Calculated properties

cubic V2Al3Lu3O12 (space group Ia-3d, cubic), neutral v(Al) defect, Al-rich conditions; r2SCAN meta-GGA; formation energy: 4.98 eV
Gd4Au2O9 (space group Pbcn), neutral O vacancy, O-rich; r2SCAN meta-GGA; formation energy: 1.92 eV